1. Ge2O3 [R-3], free-standing 2D crystal, N = 2 layers: r2SCAN+rVV10 cleaving energy 0.28 J/m2